Calculated properties

ωB97X-D3(BJ) gives gaseous ReO2F3⁻ (doublet, anion of: trifluorodioxorhenium) a Re Hirshfeld charge of 0.69 e, a Hirshfeld atomic charge of each O of -0.38 e, a lowest net atomic charge on F from Hirshfeld population analysis of -0.32 e, a most positive stockholder (Hirshfeld) charge of any F atom of -0.29 e, a Hirshfeld spin density on Re of 0.71 and a per-atom O Hirshfeld spin population of 0.07. ωB97X-D3(BJ) predicts that gaseous Re(OH)⁺ (sextet, cation of: hydroxorhenium) has a Re Hirshfeld charge of 0.99 e, a Hirshfeld charge on the OH ligand of 0.00 e, a Hirshfeld spin density on Re of 4.73 and a spin population (Hirshfeld) of the hydroxido ligand of 0.27. ωB97X-D3(BJ) gives gaseous ReOF5 (name: pentafluorooxorhenium) a Re Hirshfeld charge of 0.98 e, an O Hirshfeld charge of -0.17 e, a lowest net atomic charge on F from Hirshfeld population analysis of -0.23 e and a most positive stockholder (Hirshfeld) charge of any F atom of -0.14 e. ωB97X-D3(BJ) gives gaseous ReO2(OMe)⁻ (doublet, anion of: methoxodioxorhenium) a Re Hirshfeld charge of 0.24 e, a Hirshfeld atomic charge of each terminal O bound to the Re centre of -0.46 e, a methoxy group Hirshfeld charge q(OMe) of -0.33 e, a Hirshfeld spin density on Re of 0.83, a Hirshfeld atomic spin population of each lone oxygen atom on the central rhenium of 0.04 and a Hirshfeld spin population on the methoxo ligand of 0.09. ωB97X-D3(BJ) predicts that gaseous ReO2F2⁻ (singlet, anion of: difluorodioxorhenium) has a Re Hirshfeld charge of 0.44 e, a Hirshfeld atomic charge of each O of -0.39 e and a Hirshfeld atomic charge of each F of -0.33 e. ωB97X-D3(BJ) gives gaseous ReO2H⁺ (doublet, cation of: hydridodioxorhenium) a Re Hirshfeld charge of 1.15 e, a Hirshfeld atomic charge of each O of -0.10 e, a H Hirshfeld charge of 0.05 e, a Hirshfeld spin density on Re of 0.82, a per-atom O Hirshfeld spin population of 0.09 and a Hirshfeld spin density on H of 0.01. ωB97X-D3(BJ) gives gaseous ReOCl3⁻ (doublet, anion of: trichlorooxorhenium) a Re Hirshfeld charge of 0.32 e, an O Hirshfeld charge of -0.34 e, a lowest net atomic charge on Cl from Hirshfeld population analysis of -0.35 e, a most positive stockholder (Hirshfeld) charge of any Cl atom of -0.32 e, a Hirshfeld spin density on Re of 0.79 and a Hirshfeld spin density on O of 0.05. ωB97X-D3(BJ) predicts that gaseous ReMe⁻ (sextet, anion of: methylrhenium) has a Re Hirshfeld charge of -0.60 e, a methyl ligand Hirshfeld charge q(Me) of -0.40 e, a Hirshfeld spin density on Re of 4.84 and a sum of Hirshfeld atomic spin populations over the methyl ligand of 0.16. ωB97X-D3(BJ) predicts that gaseous ReO3F⁻ (doublet, anion of: fluorotrioxorhenium) has a Re Hirshfeld charge of 0.62 e, a lowest net atomic charge on O from Hirshfeld population analysis of -0.44 e, a most positive stockholder (Hirshfeld) charge of any O atom of -0.43 e, a F Hirshfeld charge of -0.32 e, a Hirshfeld spin density on Re of 0.67 and a min. Hirshfeld spin on one O atom of 0.06. ωB97X-D3(BJ) gives gaseous ReO3Br⁺ (doublet, cation of: bromotrioxorhenium) a Re Hirshfeld charge of 0.99 e, a lowest net atomic charge on O from Hirshfeld population analysis of -0.11 e, a most positive stockholder (Hirshfeld) charge of any O atom of 0.01 e, a Br Hirshfeld charge of 0.22 e, a Hirshfeld spin density on Re of -0.06 and a min. Hirshfeld spin on one O atom of 0.10. ωB97X-D3(BJ) gives gaseous ReOF⁺ (quartet, cation of: fluorooxorhenium) a Re Hirshfeld charge of 1.19 e, an O Hirshfeld charge of -0.09 e, a F Hirshfeld charge of -0.10 e, a Hirshfeld spin density on Re of 2.92, a Hirshfeld spin density on O of -0.01 and a Hirshfeld spin density on F of 0.08. ωB97X-D3(BJ) predicts that gaseous ReOCl3 (name: trichlorooxorhenium) has a Re Hirshfeld charge of 0.58 e, an O Hirshfeld charge of -0.23 e, a Hirshfeld atomic charge of each Cl of -0.12 e, a Hirshfeld spin density on Re of 1.42, a Hirshfeld spin density on O of 0.07 and a per-atom Cl Hirshfeld spin population of 0.17.